1. IrO5W (No. 38): revPBE density of states within about 0.4 eV of the Fermi level 0.293 states/eV per atom
2. 3C-gallium phosphide(110) surface, 3.9 Å thick layer: PBE+D3(BJ) calculated smallest direct gap 2.048 eV; vs lab value: bulk GaP (F-43m): smallest direct gap 2.77 eV (298 K, spectroscopic ellipsometry)
3. GeNiPdSi(100) surface (No. 31), 3.4 Å thick layer: LDA density of states within about 0.2 eV of the Fermi level 0.484 states/eV per atom
4. CdZnSe2 (P3m1), (11-20) surface, 6.3 Å film: PBE+D3(BJ) (remark: doubtful: it includes the strain energy of another functional's geometry) surface energy 0.43 J/m²
5. SnSSe (P63mc), sheet, 1 layer: PET-OMat-S+D3(BJ) (machine-learned potential) cleavage energy 0.35 J/m²
6. ordered Ba0.1Sr0.1Ca0.8 (No. 83): LDA calculated band gap 0.00 eV
7. O2PbSn (No. 99): LDA volume 17.6 Å³ per atom
8. indium monoselenide, freestanding sheet: PBEsol electron effective mass 0.17 electron masses
9. AlGa2In9Se9Te3 (No. 157): PET-MAD-S 1.6+D3(BJ) (machine-learned potential) energy of mixing from In3GaTeSe3 and In3AlTeSe3 in the P3m1 structure -1.631 meV/atom
10. AuCoNi2Sn4 (No. 10): r2SCAN (remark: doubtful: it includes the strain energy of another functional's geometry) formation energy -0.14 eV per atom
11. CdPb2Sn3Te6 (No. 123), neutral Te vacancy (next to 4 Cd and 2 Sn), supercell size: 24 atoms, reference: pure elements: PBEsol formation energy 2.07 eV
12. disilicon dinitride oxide, film with its surfaces parallel to the (110) planes, slab thickness of about 14 Å: PBEsol+D3 electron affinity 2.99 eV